First-principles data

We ran r2SCAN on Y₅GeS₄ (I4/m) and found that its V/N is 22 Å³/atom.
We ran r2SCAN on VMoP₂ (Pmc2₁) and found that its worst-axis ρ0λ is 45.1 ×10⁻¹⁶ Ω m².
When PtAg₁₅ (P6̄m2) is calculated with r2SCAN, the worst-axis ρ0λ is 13.1 ×10⁻¹⁶ Ω m².
We ran r2SCAN+rVV10 on Cs₂SiOS₂ (P1̄) and found that its E(VB) − E(VB−1) is 0.00 eV.
We ran r2SCAN shifted to the HSE06 gap on K₃TlSc₂O₆ (C2/m) and found that its static refractive index n(0) is 1.96, its high-frequency dielectric constant is 3.84, its n at 589 nm is 2.01, its long-wavelength birefringence is 0.129, its birefringence (λ = 589 nm) is 0.150 and its Abbe number (νd) is 23.
We ran r2SCAN on Sr₂GaSbS₅ (Cmc2₁) and found that its absolute value of eQV_zz/h at the antimony nucleus is 228 MHz and its Sb NQR frequency ν_NQR (highest line) is 68.4 MHz.
We ran r2SCAN+rVV10 on IrIn₃F (Cmmm) and found that its ε2^inter(0.5 eV) is 14, its ε2^inter(0.75 eV) is 2.8, its ε2^inter(1 eV) is 1.0, its ε2^inter(1.25 eV) is 0.49, its ε2^inter(1.5 eV) is 0.29 and its ε2^inter(2 eV) is 0.90.
We ran r2SCAN on WMn2Ni9 (P4/mmm) and found that its calculated Eg (with SOC) is 0.00 eV.